DFT results

Calculations on intermetallic Sc₃Rh₂Pt (space group P4/mmm) with GGA-PBEsol yield a density of states within about 0.4 eV of the Fermi level of 0.513 states/eV per atom.
Calculations on the neutral Al vacancy (V_Al) (site 1 of 3) in intermetallic Sr₂AuAg₃Al₄ (space group P-4m2) (30-atom cell, from the pure elements) with r²SCAN yield a formation energy of 1.21 eV.
With r²SCAN, we obtain for a (001) slab of intermetallic Ta₃W₂Mo₂ (space group P-1) (11.9 Å film) a surface energy of 3.46 J/m2.
With GGA-PBEsol, we obtain for an Au dopant on a W site (Au_W) in tetragonal WO₃ (space group P4/ncc) (1 in 8) (remark: doubtful) a substitution energy of 12.00 eV.
With DFT-LDA, we obtain for a (11-20) slab of CdZn₂S₂Se (space group R3m) (9.8 Å film) an electron affinity of 4.36 eV.
With rVV10, we obtain for a sheet of ordered Hf₀.₅Ti₀.₅Se₁.₂₅Te₀.₇₅ (space group Pm) (1 layer) a density of states within about 0.2 eV of the Fermi level of 0.356 states/eV per atom.
With r²SCAN, we obtain for a neutral N interstitial (Nᵢ) in Ca₂ScPd₄Ge₃ (calcium scandium palladium germanide) (space group P-4m2) (30-atom cell) a largest shift of a host atom of 1.165 Å.
Calculations on a (001) slab of intermetallic Pt₃Au₂Cu₄ (space group C2/m) (15.6 Å film) with GGA-PBEsol yield a density of states within about 0.2 eV of the Fermi level of 0.523 states/eV per atom.
Calculations on Rb₂VCl₄Br₂ (space group I4/mmm) with GGA-PBEsol yield a net magnetic moment of 0.11 μB/atom.
With rMS-RPBEl, we obtain for Ir substituting for Ca in K2NiF4-type Ca2SiO4 (space group I4/mmm) (1 in 10) a net spin moment of the cell of 1 μB and a largest spin moment on one atom of 0.805 μB.
Calculations on a neutral Ga-on-As antisite (Ga_As) (site 2 of 3) in InGa₂As₃ (indium gallium arsenide) (space group P-4m2) (24-atom cell, from the pure elements) with r²SCAN+D3(BJ)+SOC (remark: doubtful: it includes the strain energy of another functional's geometry) yield a formation energy of 2.01 eV.
With GGA-PBEsol, we obtain for Mg2LaInSi (space group I4mm) (remark: without LO-TO splitting) a highest zone-center phonon frequency of 308 cm-1.